DFT results

Calculations on Ag₂VF₈ (space group P-1) with r²SCAN+U yield a volume of 15.0 Å³ per atom. With r²SCAN+rVV10, we obtain for NaHoF₄ (sodium holmium tetrafluoride) (space group P4/mmm) a volume of 12.6 Å³ per atom.